Q: What does r2SCAN + Kubo-Greenwood on PBEsol geometries give for vacancies created by randomly removing N atoms in Mo2N (space group No. 141) (concentration 9% on the nitrogen sublattice, 3.1 per 100 sites overall, frozen ions, orientationally averaged) (remark: not checked against measurements; the perfect host distorts too; even the perfect host changes shape in PBEsol, so it may not keep this structure)?
A: The ρ_0 is 56.5 μΩ-cm and the residual electrical resistivity normalized by defect concentration is 18 μΩ cm per % of sites.

Task: estimate the r2SCAN + Kubo-Greenwood on PBEsol geometries result for site-exchange disorder in Ru2Al3 (space group No. 139) (chemical long-range order 0.50 on a scale from 0 for random to 1 for ordered, stationary atoms, mean over directions) (remark: not checked against measurements; run without spin, though such a defect may be magnetic; a cell changed shape, which a film might not allow).
Answer: ρ_0 252 μΩ-cm

Task: estimate the LDA + Kubo-Greenwood on PBEsol geometries result for randomly placed B atoms on Si sites in WSi2 (space group I4/mmm) (5.8 per 100 lattice sites, or 9% of the Si sites, atoms at rest, averaged over directions) (remark: not checked against measurements; over 15% unsure, as the sampled cells differ; the extrapolation to zero broadening is over 20% unsure; the host has few or slow carriers, so it may be off severalfold).
Answer: ρ_0 25.4 μΩ-cm and residual electrical resistivity normalized by defect concentration 4.4 μΩ cm per % of sites

Task: estimate the PBEsol + Kubo-Greenwood result for randomly distributed O interstitials in Al3Sc (space group No. 221) (N_defects/N_sites = 12.0/100, static ions, directional average) (remark: not checked against measurements).
Answer: ρ_0 152 μΩ-cm and residual electrical resistivity normalized by defect concentration 13 μΩ cm per % of sites

Q: What does r2SCAN + Kubo-Greenwood on PBEsol geometries give for antisite disorder in NiAl (space group Pm-3m) (long-range order parameter 0.51, where 1 is ordered and 0 random, atoms at rest, averaged over directions) (remark: not checked against measurements; a cell changed shape, which a film might not allow)?
A: The ρ_0 is 73.4 μΩ-cm.

Q: What does r2SCAN + Kubo-Greenwood on PBEsol geometries give for randomly distributed O interstitials in TiAl (space group No. 123) (N_defects/N_sites = 11.8/100, static ions, directional average) (remark: not checked against measurements)?
A: The ρ_0 is 112 μΩ-cm and the residual electrical resistivity normalized by defect concentration is 9.5 μΩ cm per % of sites.

Task: estimate the PBEsol + Kubo-Greenwood result for randomly placed interstitial O atoms in Al3Ti (space group I4/mmm) (D022 structure, 3.1 per 100 lattice sites, atoms at rest, averaged over directions) (remark: not checked against measurements).
Answer: ρ_0 58.4 μΩ-cm and residual electrical resistivity normalized by defect concentration 19 μΩ cm per % of sites

Task: estimate the r2SCAN + Kubo-Greenwood on PBEsol geometries result for P randomly substituted for Si in CoSi2 (space group No. 225) (concentration 9% on the silicon sublattice, 5.8 per 100 sites overall, frozen ions, orientationally averaged) (remark: not checked against measurements; the extrapolation to zero broadening is over 20% unsure).
Answer: ρ_0 4.1 μΩ-cm and residual electrical resistivity normalized by defect concentration 0.71 μΩ cm per % of sites

Q: What does r2SCAN + Kubo-Greenwood on PBEsol geometries give for vacancies created by randomly removing Si atoms in PtSi (space group No. 62) (concentration 12% on the silicon sublattice, 6.0 per 100 sites overall, frozen ions, orientationally averaged) (remark: not checked against measurements; the perfect host distorts too; part may come from the host's own distortion; a cell changed shape, which a film might not allow)?
A: The ρ_0 is 117 μΩ-cm and the residual electrical resistivity normalized by defect concentration is 20 μΩ cm per % of sites.

Task: estimate the PBEsol + Kubo-Greenwood result for a-PdAl (rapidly cooled from the melt, vibrations excluded) (remark: the same calculation in r2SCAN missed its lab check on glasses; a learned potential made the glass).
Answer: zero-temperature resistivity 101 μΩ-cm

Q: What does r2SCAN + Kubo-Greenwood on PBEsol geometries give for randomly distributed N interstitials in Ti (space group No. 194) (N_defects/N_sites = 12.0/100, static ions, directional average) (remark: not checked against measurements)?
A: The ρ_0 is 113 μΩ-cm and the residual electrical resistivity normalized by defect concentration is 9.4 μΩ cm per % of sites.

Task: estimate the PBEsol + Kubo-Greenwood result for randomly distributed H interstitials in TiSi2 (space group No. 70) (N_defects/N_sites = 11.9/100, static ions, directional average) (remark: not checked against measurements; the extrapolation to zero broadening is over 20% unsure).
Answer: ρ_0 17.2 μΩ-cm and residual electrical resistivity normalized by defect concentration 1.4 μΩ cm per % of sites

Task: estimate the LDA + Kubo-Greenwood on PBEsol geometries result for Si randomly substituted for Mo in Mo3Si (space group No. 223) (concentration 4% on the molybdenum sublattice, 3.1 per 100 sites overall, frozen ions, orientationally averaged) (remark: not checked against measurements).
Answer: ρ_0 45.1 μΩ-cm and residual electrical resistivity normalized by defect concentration 14 μΩ cm per % of sites

Q: What does LDA + Kubo-Greenwood on PBEsol geometries give for site-exchange disorder in ZrSi2 (space group No. 63) (chemical long-range order 0.89 on a scale from 0 for random to 1 for ordered, stationary atoms, mean over directions) (remark: not checked against measurements)?
A: The ρ_0 is 150 μΩ-cm.

Task: estimate the PBEsol + Kubo-Greenwood result for a-Mo80Al20 (rapidly cooled from the melt, vibrations excluded) (remark: the same calculation in r2SCAN missed its lab check on glasses; one sample is partly crystalline; not fully relaxed; a learned potential made the glass).
Answer: zero-temperature resistivity 123 μΩ-cm

Q: What does LDA + Kubo-Greenwood on PBEsol geometries give for Co randomly substituted for Al in CoAl (space group No. 221) (6.1 defects per 100 total sites or 12% of Al sites, initial moments parallel, no phonons, isotropic average, spin-up and spin-down conductivities summed) (remark: not checked against measurements; the extrapolation to zero broadening is over 20% unsure; spin mixing could raise it)?
A: The ρ_0 is 96.7 μΩ-cm and the residual electrical resistivity normalized by defect concentration is 16 μΩ cm per % of sites.

Q: What does LDA + Kubo-Greenwood on PBEsol geometries give for randomly placed V vacancies in V3Si (space group Pm-3n) (6.2 per 100 lattice sites, or 8% of the V sites, atoms at rest, averaged over directions) (remark: not checked against measurements)?
A: The ρ_0 is 104 μΩ-cm and the residual electrical resistivity normalized by defect concentration is 17 μΩ cm per % of sites.

Q: What does LDA + Kubo-Greenwood on PBEsol geometries give for site-exchange disorder in ZrAl (space group No. 63) (chemical long-range order 0.75 on a scale from 0 for random to 1 for ordered, stationary atoms, mean over directions) (remark: not checked against measurements; a cell changed shape, which a film might not allow)?
A: The ρ_0 is 161 μΩ-cm.

Q: What does PBEsol + Kubo-Greenwood give for vacancies created by randomly removing Cu atoms in CuAl (space group No. 12) (concentration 12% on the copper sublattice, 6.0 per 100 sites overall, frozen ions, orientationally averaged) (remark: not checked against measurements; over 15% unsure, as the sampled cells differ)?
A: The ρ_0 is 13.7 μΩ-cm and the residual electrical resistivity normalized by defect concentration is 2.3 μΩ cm per % of sites.

Q: What does r2SCAN + Kubo-Greenwood on PBEsol geometries give for randomly placed P atoms on Al sites in Al (space group Fm-3m) (2.9 per 100 lattice sites, atoms at rest, averaged over directions) (remark: not checked against measurements)?
A: The ρ_0 is 6.7 μΩ-cm and the residual electrical resistivity normalized by defect concentration is 2.3 μΩ cm per % of sites.

Q: What does PBEsol + Kubo-Greenwood give for a-TiSi (rapidly cooled from the melt, vibrations excluded) (remark: the same calculation in r2SCAN missed its lab check on glasses; a learned potential made the glass)?
A: The zero-temperature resistivity is 197 μΩ-cm.

Task: estimate the r2SCAN + Kubo-Greenwood on PBEsol geometries result for Si randomly substituted for Ni in NiSi (space group No. 62) (concentration 6% on the nickel sublattice, 3.1 per 100 sites overall, frozen ions, orientationally averaged) (remark: not checked against measurements; a cell changed shape, which a film might not allow).
Answer: ρ_0 44.6 μΩ-cm and residual electrical resistivity normalized by defect concentration 14 μΩ cm per % of sites

Task: estimate the r2SCAN + Kubo-Greenwood on PBEsol geometries result for a-PtAl (rapidly cooled from the melt, vibrations excluded) (remark: this method missed its lab check on glasses; a learned potential made the glass).
Answer: zero-temperature resistivity 134 μΩ-cm

Task: estimate the PBEsol + Kubo-Greenwood result for randomly placed Si atoms on Ta sites in TaN (space group Fm-3m) (12.0 per 100 lattice sites, or 24% of the Ta sites, atoms at rest, averaged over directions) (remark: not checked against measurements; the perfect host distorts too; part may come from the host's own distortion; many defects may have changed form on relaxing).
Answer: ρ_0 210 μΩ-cm and residual electrical resistivity normalized by defect concentration 17 μΩ cm per % of sites